Computed values

Crystal, System, Method, Remark, Isotropic hyperfine parameter a(⁶⁹Ga) [MHz], Ga-69 dipolar hyperfine constant A_dip (A∥ = A_iso + 2A_dip) [MHz]
beta-Ga2O3, "N–vacancy complex (NO–VO), charge +2, spin 1/2, on the O site with 4 Ga at a mean 2.01 Å and the O site with 3 Ga at a mean 1.87 Å, about C1 symmetry, nucleus: Ga with 4 O at 1.85 to 2.08 Å and 1 N at 1.93 Å, 1.93 Å from the atom with the most spin", r²SCAN on HSE06 geometries, the isotropic part lacks core polarization; in a test radical the isotropic part was over 25% off the all-electron value, -132, 3.67